## Ru(0001), with a quarter layer of O in hcp hollows (2×2), after adsorbing 7.9 F per nm², reaction 1/2 F2(g) → F(surface), 1.01 nm² cell
RPBE//r2SCAN+rVV10 results
remark: r2SCAN+rVV10 missed its lab check
ΔE$_r$ averaged over coverage from 0 to this value: -2.52 eV
avg. reaction energy, initial coverage 4.0 nm⁻², final coverage as stated: -2.38 eV

## InP (110) surface, bare before adsorption, with 10.9 × 10¹⁴ H atoms/cm² adsorbed, reaction H(g) → H(surface), cell area 1.47 nm²
r2SCAN+rVV10 results
remark: this method missed its lab check on metals; a rebuilt layer, which a real surface needn't reach
ΔE$_r$ averaged over coverage from 0 to this value: -2.42 eV

## initially bare Al(100), after adsorbing 0.8 O per nm², reaction 1/2 O2(g) → O(surface), 1.27 nm² cell
r2SCAN+rVV10 results
remark: this method missed its lab check; a rebuilt layer, which a real surface needn't reach
ΔE$_r$ averaged over coverage from 0 to this value: -4.08 eV

## fluorinated α-Al$_2$O$_3$(0001) surface bearing 15.3 bridging F/nm², after 2.9 O/nm² were each substituted by 2 F, reaction O(surface) + 2 HF(g) → 2 F(surface) + H2O(g), cell area 1.37 nm²
r2SCAN+rVV10 results
remark: not checked against measurements; a rebuilt layer, which a real surface needn't reach
ΔE$_r$ averaged over coverage from 0 to this value: -0.59 eV
avg. reaction energy, initial coverage 2.2 nm⁻², final coverage as stated: -0.51 eV

## Si$_{0.5}$Ge$_{0.5}$(100) with 13.1 O atoms per nm² adsorbed onto its 2×1 phase of doubly Cl-occupied dimers (one Cl on each atom), reaction O(g) → O(surface), cell area 1.23 nm²
r2SCAN+rVV10 results
remark: this method missed its lab check on metals; a rebuilt layer, which a real surface needn't reach; one random arrangement of the alloy
ΔE$_r$ averaged over coverage from 0 to this value: -6.70 eV

## F-adsorbed Cu(111) (θ = 6.1 F/nm², initially adsorbate-free surface), reaction 1/2 F2(g) → F(surface), cell area 0.66 nm²
RPBE//r2SCAN+rVV10 results
remark: r2SCAN+rVV10 missed its lab check
ΔE$_r$ averaged over coverage from 0 to this value: -2.44 eV
avg. reaction energy, initial coverage 4.6 nm⁻², final coverage as stated: -2.45 eV

## Br-adsorbed Ir(111) (θ = 1.3 Br/nm², initially adsorbate-free surface), reaction HBr(g) → Br(surface) + 1/2 H2(g), cell area 0.76 nm²
rev-vdW-DF2//r2SCAN+rVV10 results
remark: r2SCAN+rVV10 missed its lab check
ΔE$_r$ averaged over coverage from 0 to this value: -1.37 eV

## clean p(2×2)-reconstructed Si(100) surface with asymmetric (buckled) dimers after uptake of 3.4 Br atoms/nm², reaction Br(g) → Br(surface), cell area 1.18 nm²
r2SCAN+rVV10 results
remark: this method missed its lab check on metals
ΔE$_r$ averaged over coverage from 0 to this value: -3.64 eV

## α-quartz SiO2(0001) with 9.7 geminal silanols per nm², after adsorbing 4.2 HF per nm², reaction HF(g) → HF(surface, split or whole), 1.44 nm² cell
RPBE//r2SCAN+rVV10 results
remark: not checked against measurements; a rebuilt layer, which a real surface needn't reach
ΔE$_r$ averaged over coverage from 0 to this value: -0.54 eV
avg. reaction energy, initial coverage 2.8 nm⁻², final coverage as stated: -0.53 eV

## rearranged form of bare C54-TiSi2(001), after adsorbing 15.3 H per nm², reaction 1/2 H2(g) → H(surface), cell area 1.57 nm²
r2SCAN+rVV10 results
remark: not checked against measurements; a rebuilt layer, which a real surface needn't reach
ΔE$_r$ averaged over coverage from 0 to this value: -0.19 eV
avg. reaction energy, initial coverage 11.5 nm⁻², final coverage as stated: -0.18 eV

## initially clean wurtzite ZnO(10$\bar{1}$0) surface after adsorption of 8.9 HF molecules per nm², reaction HF(g) → HF(surface, split or whole), cell area 1.34 nm²
HSE06//r2SCAN+rVV10 results
remark: not checked against measurements; a rebuilt layer, which a real surface needn't reach
ΔE$_r$ averaged over coverage from 0 to this value: -1.29 eV
avg. reaction energy, initial coverage 6.0 nm⁻², final coverage as stated: -1.09 eV

## RuAl (110) surface, bare before adsorption, with 16.0 × 10¹⁴ Cl atoms/cm² adsorbed, reaction HCl(g) → Cl(surface) + 1/2 H2(g), cell area 1.00 nm²
r2SCAN+rVV10 results
remark: this method missed its lab check; a rebuilt layer, which a real surface needn't reach; r2SCAN+rVV10's magnetism here may be an artefact
ΔE$_r$ averaged over coverage from 0 to this value: -0.97 eV

## AlN(10-10), with one F on each top Al and one H on each top N, after replacing 3.2 N per nm² by 3 F each, reaction N(surface) + 3/2 F2(g) → 3 F(surface) + 1/2 N2(g), cell area 0.93 nm²
HSE06//r2SCAN+rVV10 results
remark: not checked against measurements; a rebuilt layer, which a real surface needn't reach
ΔE$_r$ averaged over coverage from 0 to this value: -9.96 eV

## amorphous HfO$_2$ with 0.8 oxygen atoms per nm² of its clean surface exchanged for fluorine at 2 F per O, reaction O(surface) + 2 HF(g) → 2 F(surface) + H2O(g), cell area 1.20 nm²
HSE06//r2SCAN+rVV10 results
remark: not checked against measurements; one patch of a glass that a learned potential made
ΔE$_r$ averaged over coverage from 0 to this value: -2.85 eV

## Cl/O/Mo(110) (10.7 Cl nm⁻² adsorbed after ½ ML O in threefold hollows with 2×1 order), reaction Cl(g) → Cl(surface), cell area 1.12 nm²
r2SCAN+rVV10 results
remark: this method missed its lab check; a rebuilt layer, which a real surface needn't reach
ΔE$_r$ averaged over coverage from 0 to this value: -3.06 eV

## OH-terminated a-InGaZnO$_4$ (rearranged) after substitution of F for 1.7 OH per nm², reaction OH(surface) + 1/2 F2(g) → F(surface) + 1/2 O2(g) + 1/2 H2(g), cell area 1.16 nm²
r2SCAN+rVV10 results
remark: not checked against measurements; one patch of a glass that a learned potential made
ΔE$_r$ averaged over coverage from 0 to this value: -0.67 eV

## initially bare monoclinic ZrO$_2$ ($\bar{1}$11) surface at a HF coverage of 10.5 nm⁻², reaction HF(g) → HF(surface, split or whole), cell area 1.33 nm²
r2SCAN+rVV10 results
remark: not checked against measurements; a rebuilt layer, which a real surface needn't reach
ΔE$_r$ averaged over coverage from 0 to this value: -1.54 eV
avg. reaction energy, initial coverage 6.8 nm⁻², final coverage as stated: -0.99 eV

## HF-treated TiO$_2$ anatase (101) (bare before treatment, 0.9 HF/nm² adsorbed), reaction HF(g) → HF(surface, split or whole), cell area 1.16 nm²
rev-vdW-DF2//r2SCAN+rVV10 results
remark: not checked against measurements
ΔE$_r$ averaged over coverage from 0 to this value: -1.04 eV

## rearranged, initially bare β-Si$_3$N$_4$(0001) with 2.0 N/nm² each replaced by 3 Cl, reaction N(surface) + 3/2 Cl2(g) → 3 Cl(surface) + 1/2 N2(g), cell area 1.50 nm²
r2SCAN+rVV10 results
remark: not checked against measurements; a rebuilt layer, which a real surface needn't reach; its edge-sharing tetrahedra may be unusually reactive
ΔE$_r$ averaged over coverage from 0 to this value: -9.49 eV

## initially clean TiN(100) with 8.4 nm⁻² of N replaced, each by 3 F, reaction N(surface) + 3 HF(g) → 3 F(surface) + NH3(g), cell area 0.71 nm²
RPBE//r2SCAN+rVV10 results
remark: not checked against measurements; a rebuilt layer, which a real surface needn't reach
ΔE$_r$ averaged over coverage from 0 to this value: -2.52 eV
avg. reaction energy, initial coverage 5.6 nm⁻², final coverage as stated: -1.84 eV

## monolayer MoS$_2$ with 0.7 O per nm² adsorbed, reaction H2O(g) → O(surface) + H2(g), cell area 1.40 nm²
HSE06//r2SCAN+rVV10 results
remark: not checked against measurements
ΔE$_r$ averaged over coverage from 0 to this value: 2.28 eV

## clean p(2×2)-reconstructed Ge(100) surface with asymmetric (buckled) dimers after uptake of 15.6 F atoms/nm², reaction 1/2 F2(g) → F(surface), cell area 1.28 nm²
HSE06//r2SCAN+rVV10 results
remark: r2SCAN+rVV10 missed its lab check on metals; a rebuilt layer, which a real surface needn't reach
ΔE$_r$ averaged over coverage from 0 to this value: -3.36 eV
avg. reaction energy, initial coverage 12.5 nm⁻², final coverage as stated: -3.10 eV

## initially bare Pt(111), after adsorbing 1.2 Cl per nm², reaction 1/2 Cl2(g) → Cl(surface), 0.80 nm² cell
RPBE//r2SCAN+rVV10 results
remark: r2SCAN+rVV10 missed its lab check; r2SCAN+rVV10's magnetism here may be an artefact
ΔE$_r$ averaged over coverage from 0 to this value: -0.89 eV

## initially bare Ni(100), after adsorbing 16.7 S per nm², reaction S(g) → S(surface), 0.96 nm² cell
RPBE//r2SCAN+rVV10 results
remark: r2SCAN+rVV10 missed its lab check; a rebuilt layer, which a real surface needn't reach; its electronic state is in doubt
ΔE$_r$ averaged over coverage from 0 to this value: -4.00 eV

## initially clean GaN(10$\bar{1}$0) with 2.0 nm⁻² of N replaced, each by 3 Cl, reaction N(surface) + 3 HCl(g) → 3 Cl(surface) + NH3(g), cell area 0.99 nm²
HSE06//r2SCAN+rVV10 results
remark: not checked against measurements
ΔE$_r$ averaged over coverage from 0 to this value: -3.88 eV
avg. reaction energy, initial coverage 1.0 nm⁻², final coverage as stated: -3.55 eV

## NiAl (110) surface, bare before adsorption, with 17.3 × 10¹⁴ S atoms/cm² adsorbed, reaction 1/2 S2(g) → S(surface), cell area 0.92 nm²
rev-vdW-DF2//r2SCAN+rVV10 results
remark: r2SCAN+rVV10 missed its lab check; a rebuilt layer, which a real surface needn't reach; r2SCAN+rVV10's magnetism here may be an artefact
ΔE$_r$ averaged over coverage from 0 to this value: -1.87 eV
avg. reaction energy, initial coverage 13.0 nm⁻², final coverage as stated: -1.83 eV

## initially bare CoSi2(111), ending in a Si-Co-Si trilayer, after adsorbing 12.8 F per nm², reaction F(g) → F(surface), cell area 1.10 nm²
RPBE//r2SCAN+rVV10 results
remark: not checked against measurements; a rebuilt layer, which a real surface needn't reach
ΔE$_r$ averaged over coverage from 0 to this value: -4.71 eV

## previously bare (111) facet of bixbyite-phase Y$_2$O$_3$ on which O atoms at an areal density of 0.5 nm⁻² have each been replaced with 2 Cl, reaction O(surface) + Cl2(g) → 2 Cl(surface) + 1/2 O2(g), cell area 1.94 nm²
HSE06//r2SCAN+rVV10 results
remark: not checked against measurements
ΔE$_r$ averaged over coverage from 0 to this value: -2.98 eV

## initially clean NiSi(010) (Pnma setting, b the shortest axis) after adsorption of 0.9 I/nm², reaction I(g) → I(surface), cell area 1.13 nm²
RPBE//r2SCAN+rVV10 results
remark: not checked against measurements; the starting surface has a lower form
ΔE$_r$ averaged over coverage from 0 to this value: -2.26 eV

## hydroxylated rutile SnO2(110), with 4.7 terminal OH and 4.7 bridging OH per nm², after replacing 2.3 OH per nm² by F, reaction OH(surface) + HF(g) → F(surface) + H2O(g), 1.29 nm² cell
RPBE//r2SCAN+rVV10 results
remark: not checked against measurements; sensitive to the slab's thickness
ΔE$_r$ averaged over coverage from 0 to this value: -0.31 eV
avg. reaction energy, initial coverage 0.8 nm⁻², final coverage as stated: -0.32 eV